Calculated properties

GaCd2AgSe4 (#121) by MACE-MPA-0 (machine-learned potential) -> C44 19.69 GPa, frequency of the highest optical mode at Γ in the computed cell 207.1 cm-1, Poisson's ratio from the Hill-averaged bulk and shear moduli 0.353, longitudinal acoustic velocity (polycrystalline average) 3.367 km/s, aggregate shear-wave velocity VS 1.606 km/s, θD^el 177.1 K
PdSeO3 (P21/m), -2.4% biaxial strain in the (001) plane by r2SCAN+rVV10 (remark: without LO-TO splitting) -> highest optical phonon frequency at Γ 773 cm-1
Al5Y (P4/mmm) by HSE06 -> calculated Eg 0.0 eV
Cu2SrSiS4 (#121) by rSCAN (remark: doubtful: it includes the strain energy of another functional's geometry) -> E_f -1.0 eV/atom
ZnMoTiHf (#99) by PBEsol -> phonon contribution to the basal-plane electrical resistivity at 300 K 27.08 μΩ cm, ρph(300 K) along c 43.91 μΩ cm, λep 0.569, 300 K electron mean free path 3.533 nm
InBa2PO6 (#225) by SevenNet-0 (machine-learned potential) -> isotropic shear modulus μ (Hill approximation) 78.90 GPa, Hill-averaged Young's modulus 198.2 GPa, C11 204.5 GPa, C12 100.6 GPa, C44 104.4 GPa, Poisson's ratio from the Hill-averaged bulk and shear moduli 0.256
VNi2Si3 (#115) by PBEsol -> electronic DOS in a window of about ±0.4 eV centered on the Fermi energy 0.658 states/eV per atom, frequency of the highest optical mode at Γ in the computed cell 387.1 cm-1
In4NP3 (#8) by HISS -> calculated Eg 0.4 eV